DFT results

Q: What does hybrid DFT (HSE06) give for an O atom (bonded to 3 Hf at 2.08 to 2.16 Å; 4.3 Å into the amorphous HfO2 from the SiO2/HfO2 interface nearest the channel's upper face) in a stack of HfO2/SiO2 on Si0.75Ge0.25(001) strained to Si (remark: one small model of the interface; the alloy is an ordered stand-in)?
A: The intrinsic-atomic-orbital (IAO) charge of O (ground state) is -0.79 e.

Task: estimate the a collision-limit estimate on ωB97M-V//PBE0-D3(BJ) result for the gas-phase reaction [Zn(Me-amd)2]2 → 2 Zn(Me-amd)2 (Me-amd: N,N'-dimethylacetamidinato) (remark: not checked against measurements).
Answer: log10 of an upper bound on the high-pressure rate constant in s⁻¹ (200 °C) 6.7, log10 of an upper bound on the high-pressure rate constant in s⁻¹ (300 °C) 9.3 and log10 of an upper bound on the high-pressure rate constant in s⁻¹ (400 °C) 11.1

Q: What does PBE0-D3(BJ) on r2SCAN+rVV10 geometries give for the reaction B-C + H2 → B-H + H-C of one molecule with one B-C bond in SiBCN (amorphous, 8 at% H, model formula Si₂₈B₂₄N₅₄C₈H₁₀) (for cleavage of one typical 1.55 Å bond between the attacked B center with 2 N and 1 C ligands and a leaving C shared by 2 B and 2 Si at 99, 111 and 118 degrees to that bond) (remark: the glass is a bond-switching model; this glass's gap and easiest reactions may be those of defects)?
A: The calculated gap of the cell at Γ (before the molecule comes) is 4.09 eV, the calculated gap of the cell at Γ (with the molecule beside it, before it reacts) is 4.12 eV, the calculated gap of the cell at Γ (at the transition state) is 4.09 eV and the calculated gap of the cell at Γ (in the product) is 4.09 eV.

Q: What does rev-vdW-DF2 give for SiH3(NMe2) adsorbed on bare Cu(111) (coverage 1.14 per nm², intact)?
A: The shortest bond from adsorbate Si to surface Cu is 2.36 Å.

Q: What does ωB97M-V without VV10//ωB97X-D3(BJ) give for gaseous MoO2Cl2(NHMe2) (name: dichloro(dimethylamine)dioxomolybdenum) (remark: not checked against measurements)?
A: The mean static electronic polarizability is 16.3 Å³.

Q: What does PBEsol + transition-state theory with r2SCAN vibrations give for interstitial Zr in ZrAl (Cmcm) (remark: the same calculation in r2SCAN missed its lab check on diffusion in compounds; its lowest form is Zr on Al's site plus Al interstitial)?
A: The log10 of the defect's own diffusion coefficient in cm²/s at 300 °C (along b) is -11.5.

Task: estimate the DFT (r2SCAN) result for an O atom (bonded to 2 In, 1 Ga and 1 Zn; 2.82 Å from the defect) at an O vacancy holding two H (charge +2; as one H on metal and a hydroxyl; the missing O was bonded to 2 Ga and 1 Zn; nearest metals Ga at 1.8 Å, Zn at 1.9 Å, Ga at 2.4 Å, In at 2.8 Å and Zn at 3.6 Å) in amorphous InGaZnO4 (cooled at 270 K/ps) (remark: such values missed their lab check; a learned potential made the glass; includes a lasting rearrangement of the glass).
Answer: quadrupole coupling C_Q of ¹⁷O 2.25 MHz and field-gradient asymmetry η 0.06

Task: estimate the transition-state theory on HSE06-D3(BJ)//r2SCAN+rVV10 result for the reaction PH2(tBu) → PH(tBu)* + H* (PH2(tBu) = (tert-butyl)phosphine) on unpassivated, adsorbate-free p(2x2) Si₀.₅Ge₀.₅(100) with buckled surface dimers (A = 1.22 nm², P = 10 Pa) (remark: r2SCAN+rVV10 missed its lab check on sticking probabilities; a lower path may exist; one random arrangement of the alloy).
Answer: Arrhenius activation energy of the reaction from the adsorbed state (250 °C) 0.93 eV, log10 of the rate constant of the reaction from the adsorbed state in s⁻¹ (250 °C) 3.8, log10 of the reverse rate constant in s⁻¹ (250 °C) 2.2 and log10 of the forward rate per site in s⁻¹, ignoring the reverse reaction (250 °C) 3.7

Q: What does optB88-vdW//rev-vdW-DF2 give for the reaction SiCl2I2* → SiClI2* + Cl* on Si-terminated tetragonal MoSi2(112) (remark: the same calculation in rev-vdW-DF2 missed its lab check; the path may rise further; the barrier may be far too high, as the path may not begin at the reactant's lowest pose; only an estimate, as no saddle converged)?
A: The energy of the transition state relative to the gas-phase reactant is -0.64 eV.

Q: What does PBEsol on r2SCAN geometries give for slip by 1/2[1-10] on (111) in GaP (F-43m) (shuffle set, 3% tensile strain normal to the slip plane, including work against the constant normal stress) (remark: not checked against measurements)?
A: The unstable stacking fault energy (also relaxed sideways) is 1283 mJ/m².

Q: What does r2SCAN+rVV10 give for the reaction Mo(CO)6 → Mo(CO)5* + CO on hydroxylated m-ZrO₂(-111) with 4.5 bridging OH/nm² (1.33 nm² of surface per supercell)?
A: The length of the new Mo-O bond in the product is 2.27 Å.

Task: estimate the a collision-limit estimate on ωB97M(2)//PBE0-D3(BJ) result for the gas-phase reaction ZrF4(py) → ZrF4 + pyridine (py: pyridine) (remark: not checked against measurements).
Answer: log10 of an upper bound on the high-pressure rate constant in s⁻¹ (200 °C) 6.1, log10 of an upper bound on the high-pressure rate constant in s⁻¹ (300 °C) 8.1 and log10 of an upper bound on the high-pressure rate constant in s⁻¹ (400 °C) 9.5